Calculated properties

Within B3LYP-D4/C-PCM, the first intermediate in the aqueous cleavage of the Si-P bond of SiF3-PH2 (a cluster model of phosphorus-doped silicon) by water (3 further explicit waters, in pure water, associative path; at this point: adduct) is found to have a r(Si–P_leaving) of 2.257 Å, an interatomic distance between Si and O in the new bond of 1.730 Å and a ∠(new bond, bond to LG) of 122 deg.

Within B3LYP-D4/C-PCM, the second transition state in the aqueous cleavage of the Si-P bond of Si(OH)3-PH2 (a cluster model of phosphorus-doped silicon) by HF2⁻ (3 further explicit waters, etchant at 1 mol/L, associative path; at this point: Si-P breaks) is found to have a r(Si–P_leaving) of 2.916 Å and a modulus of the imaginary frequency ωi of 127 1/cm.